Calculated properties

Within RPBE on rescaled r2SCAN geometries, a free-standing (110) slab, 1.09 nm thick, of tantalum nitride (space group Fm-3m, cubic) (7-layer slab) (remark: this method missed its lab check on elements' work functions) is found to have an electron work function of 4.05 eV.

A freestanding [100]-oriented nanowire, 2.04 nm in diameter, of tungsten disilicide (space group I4/mmm, tetragonal) (78 atoms/cell, cell formula W₂₆Si₅₂) was studied in DFT-r2SCAN (remark: this method missed its lab check on elements' work functions; magnetic here, unlike the bulk, perhaps spuriously), where its electron work function equals 4.63 eV.

A free-standing 0.62 nm diameter [10-10] nanowire of Cu2Al3 (space group P-3m1) (15 atoms per repeat, as Al9Cu6) was studied in DFT-r2SCAN (remark: this method missed its lab check on elements' work functions; magnetic here, unlike the bulk, perhaps spuriously), where its electron work function equals 4.40 eV.

Within rev-vdW-DF2//r2SCAN+rVV10, Cl adsorbed on clean ZrN(100), coverage 14.3 nm⁻² (simulation cell with a 0.84 nm² cross-section parallel to the surface) (remark: a rebuilt layer, which a real surface needn't reach; its electronic state is in doubt; the slab may be too thin; this coverage is unstable against its neighbours, or a lower structure was missed) is found to have an E_vac − E_F of 5.29 eV and a ΔΦ relative to the unmodified surface of 2.56 eV.

Within RPBE on rescaled r2SCAN geometries, a free-standing 0.62 nm thick (110) film of CoSi (space group P213) (12 atomic layers, both faces Si-terminated and cut 0.58 Å above the next Co/Si layer, with 3.7 O atoms/nm² adsorbed in an ordered layer on the top face) (remark: this method missed its lab check on elements' work functions) is found to have an average work function of the top and bottom surfaces of 5.31 eV.

the clean Mo(211) surface after uptake of 12.4 Br atoms/nm² (simulation cell with a 0.97 nm² cross-section parallel to the surface) was studied in RPBE//r2SCAN+rVV10 (remark: a rebuilt layer, which a real surface needn't reach; r2SCAN+rVV10 missed its lab check on level shifts; r2SCAN+rVV10's magnetism here may be an artefact), where its E_vac − E_F equals 5.54 eV and its ΔΦ relative to the unmodified surface equals 1.60 eV.

Within r2SCAN+rVV10, the clean Ru(10-10) surface after uptake of 4.4 Cl atoms/nm² (simulation cell with a 0.92 nm² cross-section parallel to the surface) (remark: its electronic state is in doubt; r2SCAN+rVV10's magnetism here may be an artefact; this method missed its lab check on level shifts) is found to have an E_vac − E_F of 5.47 eV and a ΔΦ relative to the unmodified surface of 0.61 eV.

rearranged bare C54-TiSi₂(001) carrying 7.7 adsorbed I per nm² (simulation cell with a 1.57 nm² cross-section parallel to the surface) was studied in r2SCAN+rVV10 (remark: a rebuilt layer, which a real surface needn't reach), where its E_vac − E_F equals 5.10 eV and its ΔΦ relative to the unmodified surface equals 0.60 eV.

Within PBEsol on rescaled r2SCAN geometries, a free-standing (10-11) slab, 0.41 nm thick, of vanadium disilicide (space group P6₂22, hexagonal) (9 atomic layers, symmetric Si termination, as-cut d_12 = 0.60 Å to the subsurface Si layer) (remark: this method missed its lab check on elements' work functions) is found to have an electron work function of 4.93 eV.

Within DFT-r2SCAN, a free-standing (10-10) slab, 1.17 nm thick, of Pd₂Al₃ (space group P-3m1, trigonal) (10-layer slab, Al-terminated on both sides) (remark: this method missed its lab check on elements' work functions) is found to have an electron work function of 4.05 eV.

A free-standing 1.32 nm thick (110) film of Os2Al3 (space group I4/mmm) (6 atomic layers) was studied in DFT-r2SCAN (remark: this method missed its lab check on elements' work functions), where its electron work function equals 4.87 eV.

S/NiSi(010) (coverage 14.2 atoms nm⁻², clean starting surface, Pnma cell with b shortest) (simulation cell with a 1.13 nm² cross-section parallel to the surface) was studied in RPBE//r2SCAN+rVV10 (remark: a rebuilt layer, which a real surface needn't reach; the starting surface has a lower form), where its E_vac − E_F equals 4.36 eV and its ΔΦ relative to the unmodified surface equals -0.19 eV.

Within rev-vdW-DF2, CO* on Al/Ru-terminated RuAl(110) (1.01 nm² of surface per periodic cell) is found to have a φ (coverage 1.0 nm⁻²) of 5.21 eV, a mean Bader partial charge summed over each adsorbate, at 1.0 adsorbates per square nanometer of -0.28 e, a φ (coverage 3.9 nm⁻²) of 5.88 eV, a mean Bader partial charge summed over each adsorbate, at 3.9 adsorbates per square nanometer of -0.26 e, a φ (coverage 5.9 nm⁻²) of 6.23 eV and a mean Bader partial charge summed over each adsorbate, at 5.9 adsorbates per square nanometer of -0.25 e.

Within PBEsol on rescaled r2SCAN geometries, a free-standing (0001) slab, 1.93 nm thick, of Al₃Ir (space group P6₃/mmc, hexagonal) (15-atomic-layer slab with two Al-terminated surfaces, each cleaved 1.32 Å above the underlying mixed Al–Ir layer) (remark: this method missed its lab check on elements' work functions) is found to have an electron work function of 3.76 eV.

a NH₂ adlayer on Al-terminated tetragonal D0₂₃ ZrAl₃(110) (1.47 nm² of surface per periodic cell) was studied in rev-vdW-DF2 (remark: the surface itself rearranges), where its φ (coverage 10.2 nm⁻²) equals 2.41 eV and its mean Bader partial charge summed over each adsorbate, at 10.2 adsorbates per square nanometer equals -0.91 e.

initially bare Nb(110), after adsorbing 3.3 F per nm² (0.92 nm² cell) was studied in rev-vdW-DF2//r2SCAN+rVV10 (remark: r2SCAN+rVV10 missed its lab check on level shifts), where its E_vac − E_F equals 4.58 eV and its ΔΦ relative to the unmodified surface equals -0.14 eV.

A free-standing 0.8 nm diameter [110] nanowire of OsAl (space group Pm-3m) (16 atoms per repeat, as Al8Os8) was studied in PBEsol on rescaled r2SCAN geometries (remark: this method missed its lab check on elements' work functions; partly reconstructed from the ideal cut), where its electron work function equals 4.33 eV.

A freestanding [2-1-10]-oriented nanowire, 0.47 nm in diameter, of ditantalum nitride (space group P-3m1, trigonal) (4 atoms/cell, cell formula Ta₂N₂) was studied in PBEsol on rescaled r2SCAN geometries (remark: this method missed its lab check on elements' work functions; counted from a Fermi level inside its gap), where its electron work function equals 4.20 eV.

A freestanding [2-1-10]-oriented nanowire, 0.83 nm in diameter, of tantalum disilicide (space group P6₂22, hexagonal) (18 atoms/cell, cell formula Ta₆Si₁₂) was studied in DFT-r2SCAN (remark: this method missed its lab check on elements' work functions; partly reconstructed from the ideal cut), where its electron work function equals 4.63 eV.

Within rev-vdW-DF2, an adlayer of Al(CH3) on Al-terminated NiAl(100) (1.0 nm² cell) is found to have a φ (coverage 9.0 nm⁻²) of 4.34 eV, a mean Bader partial charge summed over each adsorbate, at 9.0 adsorbates per square nanometer of 0.02 e, a φ (coverage 10.0 nm⁻²) of 4.25 eV and a mean Bader partial charge summed over each adsorbate, at 10.0 adsorbates per square nanometer of -0.01 e.

O adatoms on Al/Cu-terminated η2-CuAl(001), axes b < c < a (1.23 nm² of surface per periodic cell) was studied in rev-vdW-DF2 (remark: lies above a mixture of thinner and denser layers in rev-vdW-DF2), where its φ (coverage 2.4 nm⁻²) equals 4.65 eV and its mean Bader partial charge summed over each adsorbate, at 2.4 adsorbates per square nanometer equals -1.61 e.

A free-standing 0.82 nm diameter [10-10] nanowire of NbSi2 (space group P6222) (30 atoms per repeat, as Nb10Si20) was studied in PBEsol on rescaled r2SCAN geometries (remark: this method missed its lab check on elements' work functions), where its electron work function equals 4.20 eV.

initially bare Ag(111), after adsorbing 10.4 S per nm² (0.86 nm² cell) was studied in rev-vdW-DF2//r2SCAN+rVV10 (remark: a rebuilt layer, which a real surface needn't reach; r2SCAN+rVV10 missed its lab check on level shifts), where its E_vac − E_F equals 5.29 eV and its ΔΦ relative to the unmodified surface equals 0.55 eV.

Within RPBE on rescaled r2SCAN geometries, a free-standing 0.98 nm thick (100) film of Nb3Al (space group Pm-3n) (7 atomic layers, both faces Al/Nb-terminated) (remark: this method missed its lab check on elements' work functions) is found to have an electron work function of 4.09 eV.

Within RPBE on rescaled r2SCAN geometries, a free-standing 1.06 nm thick (100) film of TiN (space group Fm-3m) (5 atomic layers, with 5.6 N atoms/nm² adsorbed in an ordered layer on the top face) (remark: this method missed its lab check on elements' work functions) is found to have an average work function of the top and bottom surfaces of 3.57 eV.

Within rev-vdW-DF2, CH₃C(ads) on Rh(100) (1.16 nm² of surface per periodic cell) is found to have a φ (coverage 0.9 nm⁻²) of 5.05 eV, a mean Bader partial charge summed over each adsorbate, at 0.9 adsorbates per square nanometer of -0.31 e, a φ (coverage 3.4 nm⁻²) of 4.38 eV, a mean Bader partial charge summed over each adsorbate, at 3.4 adsorbates per square nanometer of -0.34 e, a φ (coverage 5.2 nm⁻²) of 4.11 eV and a mean Bader partial charge summed over each adsorbate, at 5.2 adsorbates per square nanometer of -0.36 e.

Within RPBE on rescaled r2SCAN geometries, a free-standing (010) slab, 0.17 nm thick, of palladium monosilicide (space group Pnma, orthorhombic) (number of atomic layers N = 1) (remark: this method missed its lab check on elements' work functions; as cut, the layer is separate chains rather than a bonded sheet; partly reconstructed from the ideal cut) is found to have an electron work function of 4.54 eV.

Within r2SCAN+rVV10, the clean Ta(110) surface after uptake of 19.6 O atoms/nm² (simulation cell with a 0.92 nm² cross-section parallel to the surface) (remark: a rebuilt layer, which a real surface needn't reach; this method missed its lab check on level shifts) is found to have an E_vac − E_F of 4.18 eV and a ΔΦ relative to the unmodified surface of -0.77 eV.

A free-standing (100) slab, 1.91 nm thick, of osmium monosilicide (space group Pm-3m, cubic) (13-layer slab, Si-terminated on both sides) was studied in DFT-r2SCAN (remark: this method missed its lab check on elements' work functions; magnetic here, unlike the bulk, perhaps spuriously), where its electron work function equals 5.26 eV.

A free-standing 1.09 nm thick (001) film of HfSi2 (space group Cmcm) (6 atomic layers) was studied in DFT-r2SCAN (remark: this method missed its lab check on elements' work functions), where its electron work function equals 4.32 eV.

Within PBEsol on rescaled r2SCAN geometries, a freestanding [110]-oriented nanowire, 0.62 nm in diameter, of Al₂Sc (space group Fd-3m, cubic) (9 atoms/cell, cell formula Al₆Sc₃) (remark: this method missed its lab check on elements' work functions) is found to have an electron work function of 3.59 eV.

A free-standing (11-20) slab, 1.13 nm thick, of molybdenum phosphide (space group P-6m2, hexagonal) (7 layers of atoms, upper face decorated with ordered hydrogen adatoms at an areal density of 5.6 nm⁻²) was studied in DFT-r2SCAN (remark: this method missed its lab check on elements' work functions; magnetic here, unlike the bulk, perhaps spuriously), where its average work function of the top and bottom surfaces equals 4.71 eV.